Calculated properties

LaPd12Bi3 (P4/mmm); DFT-r2SCAN; mean Bader charge (La): 1.47 e; mean Bader charge (Pd): -0.29 e; mean Bader charge (Bi): 0.65 e